DFT results

Formula & Symmetry & System & Theory & Mean density of states in a window of roughly ±0.4 eV centred on E$_{F}$ [states/eV per atom] \\
\hline
Ti$_{7}$Nb$_{3}$Si$_{6}$ & P$\bar{6}$2m & Hf$_\text{Ti}$ (15-fold site), 1 in 14 & r²SCAN & 0.736 \\